1. MgZn4SeTe4 (#44): DFT-r2SCAN calculated minimum direct band gap 1.821 eV
2. InGa3P2As2 (#160), +1.12% shear strain between [0001] and [1-100]: DD-r2SCANH calculated minimum direct band gap 1.062 eV